Computed values

Calculations on gaseous Ru(acac)2(cod)⁻ (doublet, anion of: bis(acetylacetonato)(1,5-cyclooctadiene)ruthenium) with ωB97X-D3(BJ) yield a distance from the Ru centre to the nearest ligand O atom of 2.158 Å, a longest Ru(center)–O(ligand) distance of 2.479 Å, a distance from the Ru centre to the nearest ligand C atom of 2.068 Å, a longest Ru(center)–C(ligand) distance of 2.086 Å, a smallest angle between two Ru–O bonds at the same Ru atom of 77 deg and a widest O–Ru–O angle of 144 deg.